First-principles data

an As vacancy with added F near the interface of Al2O3 on Ga-terminated GaAs(001), 1.7 Å into the GaAs from interface 1, the upper cation-terminated (001) face of GaAs against Al2O3 | DFT-r2SCAN (remark: one site in one model; a metastable level in HSE06; includes a wider rearrangement of the stack; its depth differs with its charge; the same calculation in HSE06 missed its lab check) | thermodynamic charge-state transition energy (-1/-2) from the valence band top of GaAs 0.36 eV